CdHg4Zn3S8 in R3m was studied in r²SCAN (remark: without LO-TO splitting), where its ω_max(Γ) equals 334 1/cm.

monoclinic CaTeO4 in P2/c, monoclinic was studied in r²SCAN (remark: without LO-TO splitting), where its ω_max(Γ) equals 806 1/cm.